Computed values

WTe2, two-dimensional structure
functional: TPSS
remark: doubtful: it includes the strain energy of another functional's geometry
E_form: 0.0 eV atom⁻¹